First-principles data

Calculations on tetragonal Zr₃Si₃TeSe₂ (P4/nmm) with r²SCAN+rVV10 yield a density of 5.99 g cm⁻³, an energy relative to the most stable decomposition products of -3 meV/atom, an E_coh of 5.59 eV atom⁻¹ and an electronic DOS g(E_F) of 0.15 per eV per atom.
With r²SCAN+rVV10, we obtain for triclinic GdGe₁₅Te₃₁I (P1) a density of 5.44 g cm⁻³, an energy relative to the most stable decomposition products of 63 meV/atom and an E_coh of 3.09 eV atom⁻¹.
With r²SCANh, we obtain for tetragonal Sn₈NiSr₇O₂₄ (P4mm) a density of 6.32 g cm⁻³ and an energy relative to the most stable decomposition products of 58 meV/atom.
Calculations on rhombohedral Sn₆Co₃NiTe₆ (R-3) with r²SCAN yield a density of 7.36 g cm⁻³, an energy relative to the most stable decomposition products of 17 meV/atom, an E_coh of 3.46 eV atom⁻¹ and an electronic DOS g(E_F) of 0.24 per eV per atom.
Calculations on orthorhombic Ac₄O₃I₄ (Pmm2) with rev-vdW-DF2 yield a density of 7.39 g cm⁻³ and an energy relative to the most stable decomposition products of 25 meV/atom.